Within HSE, Ge₅Si₂C in #35 is found to have an E_f of 0.28 eV/atom. BaLaRh₂Ge₂ (barium lanthanum rhodium germanide) in #99 was studied in r²SCAN, where its E_f equals -0.80 eV/atom.